Computed values

Task: estimate the r2SCAN+rVV10 result for the CoB (001)/TiN (100) interface, coincidence cell 2.
Answer: work of separation 2.76 J/m², shortest distance across 1.95 Å and contact potential 2.47 eV

Task: estimate the r2SCAN+rVV10 result for the V3S (110)/ZnSiAs2 (110) interface.
Answer: shortest distance across 2.46 Å and interface dipole -0.736 eV

Q: What does r2SCAN+rVV10 give for W (110) on top of β-YF3-structured YF3 (111) (remark: this method failed a lab check: a work of adhesion's change between two substrates)?
A: The work of separation is 0.900 J/m², the work of adhesion (at most twice the metal's surface energy) is 0.899 J/m² and the contact angle is 140 degrees.

Task: estimate the r2SCAN+rVV10 with HSE06 band edges result for P-421m AgYTe2(100) on P42/mnm TiO2(100).
Answer: valence offset (film less substrate) 2.87 eV and conduction offset (film less substrate) 0.936 eV

Q: What does r2SCAN+rVV10 give for P4/nmm TaMoN(001) on I-4 ZnAl2Te4(100) (remark: this method failed a lab check: work of separation)?
A: The work of separation is 0.648 J/m².

Q: What does r2SCAN+rVV10 give for P63/mmc SrAgP(10-10) on F-43m BP(110)?
A: The work of separation is 0.825 J/m², the shortest distance across is 2.40 Å and the interface dipole is -1.16 eV.

Task: estimate the HSE06 with spin–orbit coupling result for Hg0.0625Zn0.1875Mg0.75S0.5625Se0.4375/Cd0.5Mg0.5Se (substrate: InP(001)).
Answer: electron barrier from the first layer into the second -0.423 eV, hole barrier from the first layer into the second -0.326 eV, calculated first layer's gap 3.08 eV and calculated second layer's gap 2.33 eV

Task: estimate the r2SCAN+rVV10 with HSE06 band edges result for La4Ti3O12 (10-14) grown on HfSe3 (001).
Answer: valence offset (film less substrate) -1.09 eV and conduction offset (film less substrate) 2.57 eV

Q: What does r2SCAN+rVV10 give for the hexagonal La (0001)/Zr5Al3C (10-10) interface?
A: The work of separation is 2.33 J/m², the shortest distance across is 3.04 Å and the contact potential is -1.33 eV.

Q: What does r2SCAN+rVV10 with HSE06 band edges give for F-43m CdS(111)A on R-3c Cr2O3(0001)?
A: The valence offset (film less substrate) is 0.492 eV and the conduction offset (film less substrate) is -1.94 eV.

Task: estimate the r2SCAN+rVV10 result for the hexagonal Co (0001)/Ge2As2Te5 (0001) interface (remark: this method failed a lab check: work of separation).
Answer: work of separation 1.40 J/m²

Task: estimate the r2SCAN+rVV10 result for the In (101)/Ta3B2 (110) interface.
Answer: work of separation 3.08 J/m², shortest distance across 2.91 Å and contact potential -0.928 eV